{"formula": "HfCrCo", "sg": "Amm2", "case": "Mn incorporated on the Co sublattice (next to 2 Co, 4 Cr and 6 Hf), 1 in 12", "xc": "HSE12s", "remark": "doubtful: it relaxed to a cell whose proportions differ from the given one's by over 8%", "density of states N(E) averaged over approximately EF ± 0.4 eV [states/eV per atom]": 0.548}
{"formula": "Au2Cu2Sn", "sg": "I4mm", "xc": "PBEsol", "density of states N(E) averaged over approximately EF ± 0.4 eV [states/eV per atom]": 0.291}
{"formula": "TaNbPt2Si2", "sg": "Pmn21", "xc": "OFR2", "density of states N(E) averaged over approximately EF ± 0.4 eV [states/eV per atom]": 0.534}
{"formula": "Ta4MoSSe9", "sg": "R3m", "case": "neutral antisite S on the Se sublattice (site 1 of 9), 45-atom cell", "xc": "r²SCAN+D3(BJ)", "density of states N(E) averaged over approximately EF ± 0.4 eV [states/eV per atom]": 0.521}